compound  case  functional  remark  segregation energy from the film's middle (negative if favorable) [eV per Si]
a free-standing (001) film of 6 cation layers cut from monoclinic (P21/c) Hf0.5Zr0.5O2  Hf and Zr in alternate planes, 2×1 cell, bare, doped with 1 Si for Hf per 53 Å² cell, dopants in the outermost cation layer at the face with the lower vacuum level before doping  PBEsol on r2SCAN+rVV10 geometries  the same calculation in r2SCAN+rVV10 missed its lab check; includes a lasting rearrangement of the host  -1.732